Simulation summary

| compound | space group | system | method | remark | result | measured |
|---|---|---|---|---|---|---|
| VPd3Ni2SiGe2 | Pm | -1.2% biaxial strain in the (001) plane | GGA-PBEsol | - | density of states within about 0.2 eV of the Fermi level 0.656 states/eV per atom; spin polarisation near the Fermi level -16.04 %; largest spin moment on one atom 0.986 μB; energy relative to the unstrained cell 1.996 meV/atom; mean in-plane stress, positive in tension -2.067 GPa | - |
| Zr3Nb3C4 | P-3m1, No. 164 | under 5 GPa pressure | revTPSS | - | density of states within about 0.2 eV of the Fermi level 0.453 states/eV per atom | - |
| HfNbW2Mo2 | Imm2 | - | WC | - | density of states within about 0.2 eV of the Fermi level 0.570 states/eV per atom | - |
| SnCd2S3 | I4/mmm, No. 139 | - | GGA-PBE | doubtful | density of states within about 0.2 eV of the Fermi level 0.127 states/eV per atom | - |
| Pd3Pt | Pm-3m, No. 221 | cell parameters taken from Fe3Pt | WC | - | density of states within about 0.2 eV of the Fermi level 1.585 states/eV per atom; mean Fermi velocity 3.306 10⁵ m/s | - |
| CuO | P4_2/mmc, No. 131 | under 8 GPa pressure | PBE+D3(BJ) | - | density of states within about 0.2 eV of the Fermi level 0.553 states/eV per atom; mean Fermi velocity 3.008 10⁵ m/s | - |
| Nb6BC3 | Amm2, No. 38 | - | GGA-PBEsol | - | density of states within about 0.2 eV of the Fermi level 0.411 states/eV per atom | - |
| CeLaRu4 | F-43m | at 4 GPa | GGA-PBE | doubtful | density of states within about 0.2 eV of the Fermi level 0.957 states/eV per atom | - |
| Ge3C | C2/m, No. 12 | -1% (010) biaxial strain | GGA-PBE | - | density of states within about 0.2 eV of the Fermi level 0.069 states/eV per atom; energy relative to the unstrained cell 2.208 meV/atom; mean in-plane stress, positive in tension -2.098 GPa | - |
| Tl2Ga2SbBi3 | Pm, No. 6 | -3.6% (001) biaxial strain | GGA-PBEsol | - | density of states within about 0.2 eV of the Fermi level 0.481 states/eV per atom; energy relative to the unstrained cell 7.213 meV/atom; mean in-plane stress, positive in tension -0.668 GPa | - |
| AlVGe2 | R3m | - | revPBE | - | density of states within about 0.2 eV of the Fermi level 0.718 states/eV per atom; mean Fermi velocity 4.414 10⁵ m/s | - |
| TiN | Fm-3m, No. 225 | cell parameters taken from ScN | r2SCAN meta-GGA | - | density of states within about 0.2 eV of the Fermi level 0.542 states/eV per atom; mean Fermi velocity 5.841 10⁵ m/s; shear modulus (Hill average) 109.7 GPa; Young's modulus (Hill average) 253.3 GPa; elastic constant C11 219.9 GPa; elastic constant C12 73.18 GPa | unstrained TiN (Fm-3m): shear modulus 210 GPa (polycrystal, 298 K), Young's modulus 345 GPa; unstrained TiN (cubic, Fm-3m): C11 625 GPa, C12 171 GPa |